First-principles data

## gas-phase reaction HfCpCl3 + Si(NH2)(OSiH3)3 → Hf(NHSi(OSiH3)3)Cl3 + CpH, second reactant: a molecular model of an amino group on oxide; surface modeled: silicon oxynitride
transition-state theory with Eckart tunneling on r²SCAN-D4//ωB97X-D3(BJ) results
remark: not checked against measurements; another of the model's groups binds in the highest saddle, which may lie too low
log10 of the rate constant in cm³ molecule⁻¹ s⁻¹ (100 °C, high-pressure limit): -28.4
log10 of the rate constant in cm³ molecule⁻¹ s⁻¹ (200 °C, high-pressure limit): -26.4
log10 of the rate constant in cm³ molecule⁻¹ s⁻¹ (300 °C, high-pressure limit): -25.0
log10 of the rate constant in cm³ molecule⁻¹ s⁻¹ (400 °C, high-pressure limit): -24.0